First-principles data

| Crystal | Space group | Case | Method | Remark | Result |
|---|---|---|---|---|---|
| Aurivillius-phase strontium bismuth tantalate | No. 36 | point defect As_Ta | DFT-r2SCAN | this charge state isn't settled | nearest-neighbour As–O distance, charge state +2 1.80 angstrom; magnitude of the As displacement from its lattice site for defect charge +2 0.21 angstrom |
| aqueous cleavage of the Si-Ge bond of SiH2-Ge on an edge of a ten-atom cage cut from silicon and capped with H, as on a (100) face, with Si elsewhere (a cluster model of SiGe) by HF | - | 3 further explicit waters, etchant at 1 mol/L, associative path | r²SCAN-D4/SMD//B3LYP-D4 | this method missed its lab check; no saddle was found, so a constrained structure stands in for it | relative free energy of TS2 at 25 °C (Si-Ge cleavage, separated reactants taken as zero) 95.4 kJ/mol |
| zero-bias junction of FE Hf0.5Zr0.5O2(001) (Pca2_1) with Ti-terminated TiN(111) on both sides | - | 8 cation planes thick, ordered alloy, at -1% biaxial strain, rock-salt TiN strained to fit the film, abrupt single-domain model, polarization counted from cubic fluorite | LDA on r²SCAN+rVV10 geometries | not checked against measurements | internal electric field along the film normal (positive along the polarization) 0.3 MV/cm |
| SiO2/Si(110) | - | O atom (bonded to 2 Si at 1.64 Å with an angle of 124°; 2.7 Å from the defect's centre; 3.6 Å into the amorphous SiO2 from the interface) at a Si dangling bond (backed by three O) with added OH (charge 0; 4.5 Å into the amorphous SiO2 from the interface) in a stack | PBEsol ΔSCF on HSE06 geometries | atoms' shifts narrowly missed their lab check; one small model of the interface | O 1s binding energy shift relative to the average inside the defect-free amorphous SiO2 0.15 eV; initial-state term of the O 1s XPS chemical shift, measured from the mean peak position within the amorphous SiO2 layer of the model without the defect 0.37 eV; core-hole relaxation contribution to the O 1s chemical shift vs. the defect-free a-SiO2 interior average -0.22 eV |
| gas-phase ligand exchange Cu(dmap)2 + SiH3N(CH3)2 → Cu(N(CH3)2)(dmap) + SiH3OCH(CH2N(CH3)2)(CH3) | - | dmap: 1-dimethylamino-2-propoxide | r²SCAN-D4//ωB97X-D3(BJ) | not checked against measurements | enthalpy change of the reaction at 298 K 42.2 kJ/mol |
| amorphous Al2O3 film on a β-Ga2O3(-201) substrate | - | O atom (bonded to 3 Al at 1.76 to 2.04 Å; 1.7 Å from the defect's centre; 3.5 Å into the amorphous Al2O3 from the interface) at an O vacancy (charge +2; 1.9 Å into the amorphous Al2O3 from the interface) in a stack | r²SCAN ΔSCF on HSE06 geometries | atoms' shifts narrowly missed their lab check; one small model of the interface; the glass has partly ordered | O 1s binding energy shift with respect to the same atom without the defect 1.72 eV |
| Mg and Hf co-doped wurtzite GaN (8.33% and 8.33% of cation sites, respectively) | - | (0001) film at 0% biaxial strain, one quasi-random Ga40Mg4Hf4N48 cell, uniform polarization reversal through the layered hexagonal structure | r²SCAN+rVV10 | not checked against measurements | energy barrier for polarization reversal 439.3 meV per formula unit; energy of the switched state referenced to the as-built state, dopants staying on the same sites 3.3 meV per formula unit; P_sp (half the switching charge along c) 126.7 μC/cm2 |
| amorphous Ga-Zn mixed oxide with a molar Ga-to-Zn ratio of 2:1 | - | O atom (bonded to 3 Ga and 1 Zn; 3.27 Å from the defect) at an O vacancy with one H 2.0 Å away (charge -1; as H on metal; the missing O was bonded to 2 Ga and 2 Zn; the metals nearest to the vacant site are Ga at 1.5 Å, Zn at 1.6 Å, Ga at 2.0 Å, Zn at 2.7 Å and Zn at 2.8 Å) | LAK on r²SCAN geometries | such values missed their lab check; a learned potential made the glass; metals trap two of the electrons | electric quadrupole coupling constant C_Q of the O-17 nucleus -1.46 MHz |
| bare (111) slab of bixbyite-phase In2O3 | - | surface In atom (bonded to 5 O, and to Cl of the adsorbate; 1.3 Å below the adsorbate-free surface's top heavy atom) beside reacted TaCl5 (split into Cl4Ta (on In and O) and Cl (on In)), coverage 0.56 per nm² | PBEsol ΔSCF on r²SCAN+rVV10 geometries | its lab check passed, but had no case like this; other products may be lower | In 3d5/2 core-level shift with respect to the substrate line 0.48 eV |
| iridium monosilicide (IrSi) | No. 62 | Li dissolved, rich limits set by the pure elements or spontaneous vacancies, ignoring other compounds | DFT-r2SCAN | this method missed its lab check | equilibrium activation energy Q for diffusion via Si vacancies in the Ir-rich limit, measured from its lowest-energy site 2.69 eV; Si-rich equilibrium activation enthalpy of diffusion via V_Si, with its most stable site as the zero of energy 7.04 eV |
| YAG (YAG) | No. 230 | point defect Pd_Al, on the 16a site with 6 O neighbours at a mean 1.92 Å | DD-RSH-CAM | - | ZPL energy for electron capture by the 0 charge state 4.08 eV; relaxation energy E_rel (electron capture, initial charge 0) 1.59 eV; mean phonon energy E_ph for capture of an electron by the 0 charge state 80 meV; lower-bound Huang-Rhys factor for capture of an electron by the defect with charge 0 19.9; classical energy barrier to non-radiative electron capture by the defect in charge state 0 0.98 eV; vertical emission energy for radiative electron capture by the 0 state 2.50 eV |
| (101) surface of α-cristobalite SiO2 with a single-silanol density of 4.9 nm⁻² | - | O atom (in C2H7O3Si; bonded to O and Si) of the adsorbed product of the step O-SiHMe2* + O3 → O-SiMe2(OOOH)* (earlier: SiH2Me2 binds at O-H and loses H as H2), coverage 0.61 per nm² | r²SCAN on r²SCAN+rVV10 geometries | the product may have lower forms | ground-state Bader charge of O -0.81 e; net Bader charge of the core-ionized oxygen atom, core-hole charge included -0.44 e; screening electrons gained by the adsorbate with the core hole (Bader count, which overstates charge transfer) 0.09 |
| NbF5 adsorbed on Si-terminated NbSi2(10-12) precovered with 3.3 N(CH3)2 per nm² | - | 1.53 nm² cell | RPBE//rev-vdW-DF2 | the same calculation in rev-vdW-DF2 missed its lab check on clean surfaces; the surface itself rearranges; an adsorbed state may be short-lived; a ligand has nearly left the adsorbed molecule; the search may have missed a lower arrangement of the layer | change in adsorption energy relative to the clean surface (positive = weaker binding) 0.20 eV |
| ordered In0.25Al0.75As | No. 215 | point defect Cr_Al, an ordered alloy | r²SCAN with HSE06 band edges | such peaks were too low in GaN; this method missed its lab check on levels | emission peak energy for radiative hole capture in charge state -1 1.05 eV |
| isolated Pd adatom on clean wurtzite ZnO(10-10) | - | - | DFT-PBEsol | the same calculation in r2SCAN+rVV10 missed its lab check on barriers | minimum activation energy for surface diffusion by hopping 0.310 eV; second-lowest directional hopping barrier for surface diffusion 0.578 eV |
| Zn0.67Mg0.33O:Si with compensating cation vacancies, layered hexagonal with the layers fixed flat, cation-site fractions 4.17% Si and 4.17% vacant | - | stress-free, one quasi-random Zn28Mg16Si2O48 cell | r²SCAN+rVV10 | - | mean q_B(Zn) 1.30 e; mean q_B(Mg) 1.74 e; mean q_B(Si) 3.29 e; mean q_B(O) -1.48 e |
| amorphous In-Ga mixed oxide with a molar In-to-Ga ratio of 1:5 | - | O atom (bonded to 3 Ga; 3.16 Å from the defect) at an O vacancy (charge 0; the missing O was bonded to 3 Ga; nearest metals Ga at 1.7 Å, Ga at 2.2 Å, Ga at 2.2 Å, Ga at 3.4 Å and Ga at 3.5 Å) | LAK on r²SCAN geometries | such values missed their lab check; a learned potential made the glass; includes a lasting rearrangement of the glass | electric quadrupole coupling constant C_Q of the O-17 nucleus 5.15 MHz |
| reaction W((CH3)3CN)2(N(CH3)2)2* → W((CH3)3CN)(N(CH3)2)2* + (CH3)3CN* on Si-terminated tetragonal WSi2(112) | - | - | r²SCAN+rVV10//rev-vdW-DF2 | this method puts whole depositions too far uphill | ΔE of reaction with adsorbates at infinite separation -1.24 eV |
| hexagonal wurtzite Al0.67Sc0.33N(0001) slab between the Ti-terminated (111) surfaces of two TiN electrodes shorted together | - | 8 cation planes thick, ordered alloy with zigzag chains of the rarer cation, rock-salt TiN strained to fit the film, abrupt single-domain model, with W in place of the metal of the electrode's first plane at its top interface, polarized toward the top interface | RPBE on r²SCAN+rVV10 geometries | the same calculation in HSE06 missed its lab check; the electrode is strained by up to 5.6%; an electrode reconstructed | electron barrier Φ_e at the interface with negative bound polarization charge 0.59 eV; electron SBH at the interface on the head side of the polarization vector 1.30 eV; hole Schottky barrier height with polarization pointing away from the interface 2.42 eV; Schottky barrier for holes Φ_Bp (P toward the contact) 1.72 eV |
| gaseous AsH2(OSiMe3) | - | name: (trimethylsiloxy)arsine | binary-encounter-Bethe (BEB) theory on G0W0 levels//ωB97X-D3(BJ) | not checked against measurements | total electron-impact ionization cross section at 10 eV 0.00748 Å²; total electron-impact ionization cross section at 12 eV 0.639 Å²; total electron-impact ionization cross section at 15 eV 2.61 Å²; total electron-impact ionization cross section at 20 eV 7.20 Å²; total electron-impact ionization cross section at 30 eV 13.5 Å²; total electron-impact ionization cross section at 50 eV 18.4 Å² |
| Ru2Si | No. 62 | freestanding (010) thin film (t = 0.2 nm), 1 atomic layer | DFT-r2SCAN | magnetic here, unlike the bulk, perhaps spuriously | electronic density of states at the Fermi energy, N(E_F) 0.653 states/(eV atom) |
| the reactant complex of the gas-phase abstraction Zn(C2H5)2 + NH2 → Zn(C2H4)(C2H5) + NH3 | - | doublet | PBE0-D3(BJ)//ωB97X-D3(BJ) | not checked against measurements | H(298 K) − ΣH(free reactants, 298 K) -95.1 kJ/mol |
| H3O⁺-assisted hydrolysis of AlCl2(H2O)–NHAl(OH)2(H2O) (a cluster mimicking AlN) at the Al–N bond in water | - | 3 further explicit waters, etchant at 1 mol/L, hydrolysis | ωB97M-V/SMD//B3LYP-D4 | this method missed its lab check; the metal has fewer neighbors than in many solids, so may react far more easily than its film; the metal may hold too few waters; ωB97M-V's barriers on metals are below measured ones; forms with a further bridge, which can be much lower, were left out | activation free energy at 25 °C (largest rise from the reactants or any earlier minimum) 40.4 kJ/mol; log₁₀(k_TST/s⁻¹) per bond (25 °C, [etchant] = 1 M) 5.7 |
| wurtzite aluminum nitride | - | point defect Zr_Al, charge 0, spin 1/2, about Cs symmetry, nucleus: Zr with 5 N at 2.06 to 2.74 Å, part of the defect and with the most spin | r²SCAN on HSE06 geometries | hardly checked against measurements for such a metal; much of the isotropic part may be the PAW potential's error; the isotropic part is numerically unsure by about 3 MHz; the orbital term is left out, and may be large; the isotropic part lacks core polarization; in a test radical the isotropic part was over 25% off the all-electron value | ⁹¹Zr Fermi contact term A_iso 73.6 MHz |
| bare Ge(100) p(2×2) surface with tilted dimers | - | Si atom (bonded to 3 H and N; one of 3 alike) of intact adsorbed trisilylamine, coverage 0.78 per nm² | r²SCAN on r²SCAN+rVV10 geometries | at best metastable, as a reacted form is lower | ground-state Bader charge of Si 2.71 e; net Bader charge of the core-ionized silicon atom, core-hole charge included 1.91 e; screening electrons gained by the adsorbate with the core hole (Bader count, which overstates charge transfer) 0.27; difference between the highest and lowest initial-state Si 2p3/2 shifts of like atoms 0.09 eV |
| Ca-doped antipolar orthorhombic Pbca Hf0.5Zr0.5O2 with 6.25% Ca on the cation sites and 3.12% charge-compensating O vacancies on the O sites | - | clamped to the polar phase's (111) plane at 0% biaxial strain, in its own lowest orientation, one quasi-random Hf15Zr15Ca2O62 cell | HSE06 on r²SCAN+rVV10 geometries | not checked against measurements | ΔE vs. polar Pca21 film -11.9 meV per formula unit |
| Al substituting for Si at the coincidence interface of tetragonal MoSi2(110) with Ta-terminated WC-type TaN(0001) | - | one solute atom per 0.71 nm², matched at 4:9 surface cells, rotated by 0.1°, TaN strained by 2.8% and 2.5% | DFT-PBEsol | the same calculation in r2SCAN missed its lab check; an idealized interface, with no sites tried inside the TaN; the conductor would break within itself first | Δ(2γ_int) per solute atom in the Rice-Wang model, solute on the MoSi2 fracture surface (negative = embrittling) -0.04 eV |
| rock-salt magnesium oxide | - | Sc_Mg–Li_Mg center, in its lowest form at each charge | DD-r²SCAN | not checked against measurements | relaxation volume of the defect with charge +1, electron chemical potential at the VBM 5.3 Å3; charge-state +1 relaxation volume, Fermi level pinned to the conduction band edge 15.6 Å3 |
| reaction Ru(cymene)(chd)* → Ru(chd)* + cymene* on Ru(0001) precovered with 5.0 O per nm² | - | 1.59 nm² cell, chd: 1,3-cyclohexadiene, cymene: p-cymene | RPBE//rev-vdW-DF2 | the clean surface's value is doubtful; DFT didn't follow the whole path | change in apparent activation energy relative to the clean surface, both measured from the gas phase 0.41 eV |
| amorphous In-Ga-Zn oxide (In:Ga:Zn = 3:2:1) | - | O atom (bonded to 2 Ga and 1 Zn at 1.81 to 2.03 Å), defect-free, quenched sample 8 | HSE06 on r²SCAN geometries | such values missed their lab check; a learned potential made the glass | electric quadrupole coupling constant C_Q of the O-17 nucleus 5.47 MHz |
| adsorbed Cl on SiCl-precovered (3.8 nm⁻²) Ni-terminated δ-Ni2Si(100) (cell axes ordered b < a < c) | - | 1.05 nm² cell | RPBE//rev-vdW-DF2 | the same calculation in rev-vdW-DF2 missed its lab check on clean surfaces | chemisorption or physisorption energy (negative if bound) -2.84 eV; change in adsorption energy relative to the clean surface (positive = weaker binding) 0.24 eV |
| splitting of surface-bound SiIN(CH3)2 into surface-bound SiN(CH3)2 and one iodine adatom on the silicon/titanium-terminated (131) face of C54 TiSi2 (a-axis shortest, c-axis longest) | - | - | harmonic transition-state theory on optB88-vdW//rev-vdW-DF2 | the same calculation in rev-vdW-DF2 missed its lab check on barriers; a bond is so stretched that an adsorbate may be little more than its pieces | log₁₀ of the forward rate constant k_f (s⁻¹) at 200 °C 8.7; log₁₀ of the forward rate constant k_f (s⁻¹) at 300 °C 9.4; log₁₀ of the forward rate constant k_f (s⁻¹) at 400 °C 9.9 |